* AlNbO4 [F-43m], on the lattice of GaNbO4: BLYP computed direct band gap 4.674 eV
* cubic AlPd2Cu [Fm-3m]: MACE-MPA-0 (machine-learned potential) E_form -0.6 eV atom⁻¹
* monoclinic In2AlGaAs2Sb2 [Pm]: PBEsol (remark: without LO-TO splitting) top zone-centre optical mode 326 cm^-1
* tetragonal NaCdAsO4 [I-4], keeping the NaZnAsO4 lattice: PBEsol (remark: without LO-TO splitting) top zone-centre optical mode 792 cm^-1
* tetragonal Rb2ZrClI5 [I4mm]: PET-MAD-S 1.6 (machine-learned potential) E_form -1.7 eV atom⁻¹
* wurtzite cadmium(II) telluride, uniaxial strain ε = +1% along [0001]: optB88-vdW strain energy per atom 0.561 meV per atom, uniaxial stress (+ tensile, − compressive) 0.491 GPa
* cubic KSrRhH6 [F-43m], (110)-plane biaxial strain: +1%: HSE06 computed energy band gap 4.3 eV
* K3BrCl2F6 [C2/m]: HISS max. Γ phonon freq. (computed cell) 501.9 cm^-1, excess enthalpy over a mechanical mixture of R-3m KClF2 and R-3m KBrF2 0.780 meV per atom
* tetragonal FePtAl2 [P4/mmm]: MACE-MPA-0 (machine-learned potential) E_form -0.7 eV atom⁻¹
* monoclinic Cd2ZnHgTe4 [Pm]: PBEsol hole effective mass (harmonic mean over directions) 0.094 m_e, Hill shear modulus 15.42 GPa, E_Hill 41.31 GPa, max. Γ phonon freq. (computed cell) 172.9 cm^-1, excess enthalpy over a mechanical mixture of Pmc21 CdHgTe2 and Pmc21 CdZnTe2 5.781 meV per atom, Poisson's ratio (Voigt–Reuss–Hill average) 0.339
* rhombohedral Li4CaP2 [R-3m]: PBEsol long-wavelength refractive index n∞ averaged over polarisation directions 2.821, extraordinary minus ordinary refractive index 0.179
* monoclinic TiPtS2Se2 [C2/m]: r2SCAN+rVV10 softest optical mode frequency at q = 0 (negative if unstable) -181.5 cm^-1